RPBE on r²SCAN geometries predicts that substitutional lanthanum on the cobalt site (La_Co) in CoSi₂ (Fm3̄m) (remark: not checked against measurements) has a La impurity formation energy, referenced to bulk La and bulk Co of 4.65 eV.
optB86b-vdW on r²SCAN geometries gives substitutional calcium on the aluminum site (Ca_Al) in Ru₂Al₃ (I4/mmm) (energetically preferred site among the inequivalent ones) (remark: not checked against measurements) a Ca impurity formation energy, referenced to bulk Ca and bulk Al of 2.59 eV.
RPBE on r²SCAN geometries gives an extra Re atom in amorphous NbN (relaxed from the largest voids, mean over sites) (remark: not checked against measurements; a learned potential made the glass; the glass settled further at some sites) a solution energy with bulk rhenium as the reference state of 1.53 eV.
r2SCAN meta-GGA gives Zr on Ir's site in IrSi (Pnma) (rich limits set by the pure elements or spontaneous vacancies, ignoring other compounds) (remark: not checked against measurements; may not be converged with the cell's size) a defect formation energy of dissolved Zr, Ir-rich chemical potentials, bulk Zr reference of 0.54 eV and a defect formation energy of dissolved Zr, Si-rich chemical potentials, bulk Zr reference of -0.93 eV.
DD-PBE0 on r²SCAN geometries predicts that interstitial Mo in amorphous TeO₂ (in charge state +2, EF = (E_VBM + E_CBM)/2, averaged over the most favourable site per cell) (remark: not checked against measurements; a learned potential made the glass) has a solution energy with a gas-phase Mo atom as reference of -6.38 eV.
RPBE on r²SCAN geometries predicts that substitutional germanium on the carbon site (Ge_C) in Ti₂CN (I4₁/amd) (ordered alloy) (remark: not checked against measurements) has a solution energy of Ge relative to bulk Ge and diamond of 4.62 eV.
PBEsol on r²SCAN geometries predicts that substitutional osmium on the boron site (Os_B) in HfB₂ (P6/mmm) (remark: not checked against measurements; may not be converged with the cell's size) has an Os impurity formation energy, referenced to bulk Os and bulk B of 7.15 eV.
r2SCAN meta-GGA predicts that Mn on Zr's site in ZrB2 (P6/mmm) (remark: not checked against measurements; may not be converged with the cell's size) has a Mn impurity formation energy, referenced to bulk Mn and bulk Zr of 3.05 eV.
rev-vdW-DF2 on r²SCAN+rVV10 geometries gives one H2O molecule in a-Nb₂O₅ (most favorable site in one cell, center to nearest glass atom 2.37 Å before insertion, shortest contact after insertion 1.82 Å for H–O) (remark: not checked against measurements; a learned potential made the glass; for the intact gas, which may also react with the glass) a solution energy (relative to the free gas, negative if bound) of -0.76 eV.
optB86b-vdW on r²SCAN geometries predicts that substitutional platinum on the aluminum site (Pt_Al) in AuAl₂ (Fm3̄m) (remark: not checked against measurements) has a Pt impurity formation energy, referenced to bulk Pt and bulk Al of 0.47 eV.
DD-PBE0 on r²SCAN geometries predicts that an extra Ir atom in amorphous Zn2SiO4 (charge 0, mean over cells' lowest sites) (remark: not checked against measurements; a learned potential made the glass; charge or spin leaves the guest in some cells; an electronic state is unsure) has a solution energy with a gas-phase Ir atom as reference of -2.90 eV.
PBEsol on r²SCAN geometries gives Rh on N's site in NbN (P-6m2) (rich limits set by the pure elements or spontaneous vacancies, ignoring other compounds) (remark: not checked against measurements) a defect formation energy of dissolved Rh, Nb-rich chemical potentials, bulk Rh reference of 6.28 eV and a defect formation energy of dissolved Rh, N-rich chemical potentials, bulk Rh reference of 8.94 eV.
RPBE on r²SCAN geometries predicts that interstitial Mg in amorphous W₂N (initially placed in the largest voids and relaxed, averaged over sites) (remark: not checked against measurements; a learned potential made the glass; the glass settled further at some sites; an estimate, as the glass settled further at some sites) has a solution energy with bulk magnesium as the reference state of -0.02 eV.
PBEsol on rescaled r²SCAN geometries predicts that P trapped at a vacancy of Si in Mo3Si (Pm-3n) (P next to 12 Mo, including the vacancy's formation, P taken from PH3 with release of H2, removed Si referred to the pure element) (remark: not checked against measurements) has a solution energy without ZPE correction of 0.44 eV and an energy of dissolution (r2SCAN ZPVE included) of 0.25 eV.
PBEsol on rescaled r²SCAN geometries predicts that the bound C–vacancy pair, with the vacancy on the Al site, in Ti₂AlN (P6₃/mmc) (C with 3 Ti and 2 Al neighbors, incl. vacancy formation, μ_C from CH₄ with H₂ released, μ_Al from pure Al) (remark: not checked against measurements; a site further from the vacancy may bind it more) has a solution energy without ZPE correction of 5.13 eV and an energy of dissolution (r2SCAN ZPVE included) of 4.55 eV.
optB86b-vdW on r²SCAN geometries gives substitutional hafnium on the niobium site (Hf_Nb) in Nb₂N (P3̄1m) (remark: not checked against measurements) a Hf impurity formation energy, referenced to bulk Hf and bulk Nb of -0.58 eV.